First-principles data

At the DFT (LDA) level, SrZrP2O8 (P-3m1) shows a c13 of 39.80 GPa, a c33 of 115.1 GPa, a c44 of 52.44 GPa, a polycrystalline Poisson's ratio ν (Hill average) of 0.274, a polycrystalline longitudinal sound velocity of 6.249 km/s and a transverse acoustic velocity v_T in polycrystalline form of 3.487 km/s.
At the rVV10 level, Sn3S3Se2Te (R3, #146) shows a volume of 26.4 A^3/atom.